crystal & symmetry & system & theory & remark & result \\
\hline
HfSiO4 & I41/amd & Pd on Si's site & r²SCAN & - & minimum Pd–O interatomic distance in charge state +2 1.83 angstrom; Pd displacement from the ideal lattice site, charge state +2 0.01 angstrom; minimum Pd–O interatomic distance in charge state +1 1.84 angstrom; Pd displacement from the ideal lattice site, charge state +1 0.03 angstrom; minimum Pd–O interatomic distance in charge state 0 1.86 angstrom; Pd displacement from the ideal lattice site, charge state 0 0.07 angstrom \\
cubic La2O3 & Ia-3, cubic & point defect Pd(La), on the 8a site with 6 O neighbours at a mean 2.45 Å & r²SCAN & this charge state isn't settled & minimum Pd–O interatomic distance in charge state +4 1.97 angstrom; Pd displacement from the ideal lattice site, charge state +4 0.35 angstrom; minimum Pd–O interatomic distance in charge state +3 2.05 angstrom; Pd displacement from the ideal lattice site, charge state +3 0.00 angstrom; minimum Pd–O interatomic distance in charge state -1 2.16 angstrom; Pd displacement from the ideal lattice site, charge state -1 0.00 angstrom \\
HfZrO4 & Cmmm & Pd on Zr's site & HSE & - & minimum Pd–O interatomic distance in charge state 0 2.02 angstrom; Pd displacement from the ideal lattice site, charge state 0 0.00 angstrom; minimum Pd–O interatomic distance in charge state -1 2.03 angstrom; Pd displacement from the ideal lattice site, charge state -1 0.00 angstrom; minimum Pd–O interatomic distance in charge state -2 2.18 angstrom; Pd displacement from the ideal lattice site, charge state -2 0.00 angstrom \\
LiNbO3-type LiO3Ta & - & point defect Pd(Li) & DD-RSH-CAM & - & minimum Pd–O interatomic distance in charge state +3 1.94 angstrom; Pd displacement from the ideal lattice site, charge state +3 0.33 angstrom; minimum Pd–O interatomic distance in charge state +1 2.18 angstrom; Pd displacement from the ideal lattice site, charge state +1 0.14 angstrom; minimum Pd–O interatomic distance in charge state 0 2.19 angstrom; Pd displacement from the ideal lattice site, charge state 0 0.07 angstrom \\